compound & space group & system & method & remark & result & experiment \\
\hline
Ga$_{3}$AuSc$_{4}$(110) surface & P4/mmm & slab thickness = 9.4 Å & r²SCAN+D3(BJ)-ATM & - & electronic DOS in a window of about ±0.2 eV centered on the Fermi energy 0.762 states/eV per atom & - \\
SnZrS$_{3}$Se & Pmn2$_{1}$ & 2D sheet, 1 ML & PET-OMat-S+D3(BJ) (machine-learned potential) & - & cleaving energy 0.3 J/m^2 & - \\
KNbO3 & Pm-3m & - & SevenNet-l3i5 (machine-learned potential) & - & bulk modulus B 174 GPa & KNbO3 (perovskite, Amm2): bulk modulus = 138 GPa \\
ordered GeSe$_{0.5}$Te$_{0.5}$ & R3m & 2D sheet, 1 ML & MGGAC & doubtful & electron affinity (EA) 3.4 eV & - \\